First-principles data

We ran PBEsol on HSE06 geometries on Ni on a lattice site in diamond (C) (charge 0, spin 1, about C3v symmetry, nucleus: C with 3 C at 1.51 Å and 1 Ni at 1.77 Å, 1.77 Å from the atom with the most spin) and found that its ¹³C Fermi contact term a is -5.56 MHz, its b(¹³C) (where A∥ = a + 2b) is -0.40 MHz and its Voronoi atomic spin population ρ is -0.001 electrons.
When the complex formed by Si-site B and C on the Si site in beta-SiC (3C polytype, charge 0, spin 1/2, about Cs symmetry, nucleus: C with 1 B at 1.64 Å and 3 Si at 1.90 to 1.91 Å, 3.18 Å from the atom with the most spin, mean of 2 alike) is calculated with r²SCAN on HSE06 geometries (remark: in a test radical the isotropic part was over 25% off the all-electron value), the ¹³C Fermi contact term a is 11.2 MHz and the b(¹³C) (where A∥ = a + 2b) is 3.16 MHz.